## H at an interstitial site in low-density amorphous InGaZnO4, ρ = 5.53 g cm⁻³, charge -1, with H bonded to In at 1.93 Å, In at 2.04 Å, and 2.60 Å from the nearest O
r²SCAN results
remark: a learned potential made the glass; this method's wavenumbers just missed their lab check
highest H vibrational frequency in the harmonic approximation: 1165 cm^-1
Q_B(H): -0.46 e